{"compound": "AlGaP2", "space_group": "P-4m2", "method": "r2SCAN meta-GGA", "volume [Å^3/atom]": 20.4}
{"compound": "Hf1 Mo1 N2", "space_group": "#187", "system": "(11-20) surface plane, slab thickness = 4.4 Å", "method": "PET-OMat-S (machine-learned potential)", "specific surface energy [J/m2]": 1.85}